Simulation summary

## ilmenite-type calcium metastannate, +0.75% shear, axes [1-100] and [11-20]
BEEF-vdW results
onset of strong absorption (10 per μm): 4.215 eV
reflectance at 589 nm: 11.27 %
refractive index at 589 nm: 2.011
extinction coefficient at 589 nm: 0.000
refractive index at 193 nm: 2.276
extinction coefficient at 193 nm: 0.476

## calcium niobium vanadium oxide CaNbVO6 (space group P-1), ordered P-1 structure with 67% unlike-atom pairs
r2SCAN results
onset of strong absorption (10 per μm): 3.334 eV
refractive index at 589 nm: 2.381
extinction coefficient at 589 nm: 0.000
refractive index at 193 nm: 1.998

## Hf3TiSe8 (space group R-3m), on the lattice of Hf3ZrSe8
rev-vdW-DF2 results
onset of strong absorption (10 per μm): 1.188 eV
reflectance at 589 nm: 37.24 %
refractive index at 589 nm: 2.655
extinction coefficient at 589 nm: 1.887
refractive index at 193 nm: 1.823
extinction coefficient at 193 nm: 1.780

## cadmium zinc sulfide Cd3ZnS4 (space group R-3m), under an applied pressure of 4 GPa
PBEsol results
onset of strong absorption (10 per μm): 2.656 eV
reflectance at 589 nm: 31.92 %
refractive index at 589 nm: 3.596
extinction coefficient at 589 nm: 0.078
refractive index at 193 nm: 1.480
extinction coefficient at 193 nm: 2.163

## CsClF6 (space group R-3)
r2SCAN results
onset of strong absorption (10 per μm): 3.571 eV
reflectance at 589 nm: 10.52 %
refractive index at 589 nm: 1.960
extinction coefficient at 589 nm: 0.000

## scheelite-type calcium wolframate, +2.25% shear, axes [110] and [001]
PBEsol results
onset of strong absorption (10 per μm): 4.426 eV
reflectance at 589 nm: 15.08 %
refractive index at 589 nm: 2.270
extinction coefficient at 589 nm: 0.000
refractive index at 193 nm: 2.248
extinction coefficient at 193 nm: 0.927
expt.: unstrained CaWO4 (scheelite, I41/a): refractive index = 1.92 (at 589 nm, mean index)

## monoclinic Ba2BiTaO6, +1.5% strain applied along the [001] axis
HSE06 results
onset of strong absorption (10 per μm): 4.285 eV
reflectance at 589 nm: 13.85 %
refractive index at 589 nm: 2.185
extinction coefficient at 589 nm: 0.000
refractive index at 193 nm: 2.600
extinction coefficient at 193 nm: 1.100

## LiAgAl2Sn2Se8 (space group Imm2), +1.5% strain applied along the [001] axis
HSE12s results
onset of strong absorption (10 per μm): 2.813 eV
reflectance at 589 nm: 24.15 %
refractive index at 589 nm: 2.874
extinction coefficient at 589 nm: 0.386
refractive index at 193 nm: 2.272
extinction coefficient at 193 nm: 2.390

## copper cadmium gallium selenide CuCd2GaSe4 (space group Pmn2_1)
PBEsol results
onset of strong absorption (10 per μm): 1.901 eV
reflectance at 589 nm: 30.67 %
refractive index at 589 nm: 3.300
refractive index at 193 nm: 1.885
extinction coefficient at 193 nm: 2.057

## barium copper tin fluoride BaCuSnF6 (space group C2)
r2SCAN results
onset of strong absorption (10 per μm): 4.136 eV
reflectance at 589 nm: 5.938 %
refractive index at 589 nm: 1.644
extinction coefficient at 589 nm: 0.004
refractive index at 193 nm: 1.211
extinction coefficient at 193 nm: 0.478

## ε-molybdic oxide, +4.5% shear, axes [100] and [010]
B1WC results
onset of strong absorption (10 per μm): 4.255 eV
reflectance at 589 nm: 17.47 %
refractive index at 589 nm: 2.436
extinction coefficient at 589 nm: 0.000
refractive index at 193 nm: 1.867
extinction coefficient at 193 nm: 1.716
expt.: unstrained MoO3 (Pnma): refractive index = 2.3

## indium gallium aluminum arsenide InGa4AlAs6 (space group Pmm2)
r2SCAN results
onset of strong absorption (10 per μm): 2.182 eV
reflectance at 589 nm: 35.79 %
refractive index at 589 nm: 3.936
extinction coefficient at 589 nm: 0.396
refractive index at 193 nm: 1.442
extinction coefficient at 193 nm: 2.772

## chromium tin oxide CrSn2O6 (space group P4_2/mnm), under uniaxial strain of -2.4% in the [110] direction, other dimensions fixed
r2SCAN results
onset of strong absorption (10 per μm): 1.607 eV
reflectance at 589 nm: 14.89 %
refractive index at 589 nm: 2.084
extinction coefficient at 589 nm: 0.533
refractive index at 193 nm: 1.935
extinction coefficient at 193 nm: 1.060

## SrCuSeF (space group P4/nmm), biaxially strained by +1.5% in the (001) plane
HLE17 results
onset of strong absorption (10 per μm): 3.359 eV
reflectance at 589 nm: 17.04 %
refractive index at 589 nm: 2.406
extinction coefficient at 589 nm: 0.002
refractive index at 193 nm: 2.245
extinction coefficient at 193 nm: 1.178

## In3GaAl2As6 (space group Cm), -1.2% biaxial strain in the (001) plane
HSE06 results
onset of strong absorption (10 per μm): 2.601 eV
reflectance at 589 nm: 30.11 %
refractive index at 589 nm: 3.421
extinction coefficient at 589 nm: 0.187
refractive index at 193 nm: 1.865
extinction coefficient at 193 nm: 2.618

## In2AlBAs4 (space group Amm2), lattice parameters set to In2AlBP4 values
r2SCAN results
onset of strong absorption (10 per μm): 2.094 eV
reflectance at 589 nm: 33.62 %
refractive index at 589 nm: 3.694
extinction coefficient at 589 nm: 0.478
refractive index at 193 nm: 1.559
extinction coefficient at 193 nm: 2.882

## magnesium vanadium oxide MgVO3 (space group Cmcm), biaxially strained by -2% in the (010) plane
DSH results
onset of strong absorption (10 per μm): 7.520 eV
reflectance at 589 nm: 5.625 %
refractive index at 589 nm: 1.622
extinction coefficient at 589 nm: 0.000
refractive index at 193 nm: 1.782
extinction coefficient at 193 nm: 0.000

## TiS2O6 (space group P-3m1)
DD-RSH-CAM results
onset of strong absorption (10 per μm): 5.080 eV
reflectance at 589 nm: 10.56 %
refractive index at 589 nm: 1.963
extinction coefficient at 589 nm: 0.000
refractive index at 193 nm: 2.736
extinction coefficient at 193 nm: 0.959

## YScO3 (space group Pnma)
v2-sregTM results
onset of strong absorption (10 per μm): 5.064 eV
reflectance at 589 nm: 14.11 %
refractive index at 589 nm: 2.203
extinction coefficient at 589 nm: 0.000
refractive index at 193 nm: 2.655
extinction coefficient at 193 nm: 1.222

## bismuth oxysulphide (space group Pnnm)
DD-r²SCANH results
onset of strong absorption (10 per μm): 2.699 eV
reflectance at 589 nm: 31.57 %
refractive index at 589 nm: 3.564
extinction coefficient at 589 nm: 0.002
refractive index at 193 nm: 1.769
extinction coefficient at 193 nm: 2.627

## Pb3SnSe3Te (space group Amm2)
r2SCAN results
onset of strong absorption (10 per μm): 1.330 eV
reflectance at 589 nm: 56.90 %
refractive index at 589 nm: 5.818
extinction coefficient at 589 nm: 2.741
refractive index at 193 nm: 0.903
extinction coefficient at 193 nm: 1.319

## HfZrTiS3Se3 (space group Cm)
PBE0 results
onset of strong absorption (10 per μm): 2.204 eV
reflectance at 589 nm: 34.91 %
refractive index at 589 nm: 3.868
extinction coefficient at 589 nm: 0.268
refractive index at 193 nm: 2.263
extinction coefficient at 193 nm: 1.641

## sulfuric anhydride (space group P2_1/c), biaxially strained by +1% in the (001) plane
HSE06+D3(BJ) results
onset of strong absorption (10 per μm): 8.416 eV
reflectance at 589 nm: 5.705 %
refractive index at 589 nm: 1.628
extinction coefficient at 589 nm: 0.000
refractive index at 193 nm: 1.796
extinction coefficient at 193 nm: 0.000

## cadmium germanium diphosphide chalcopyrite, biaxially strained by +2.4% in the (110) plane
HLE17 results
onset of strong absorption (10 per μm): 1.935 eV
reflectance at 589 nm: 38.91 %
refractive index at 589 nm: 4.072
extinction coefficient at 589 nm: 0.968
refractive index at 193 nm: 1.558
extinction coefficient at 193 nm: 2.238
expt.: unstrained CdGeP2 (chalcopyrite, I-42d): refractive index = 3.15 (at 10600 nm)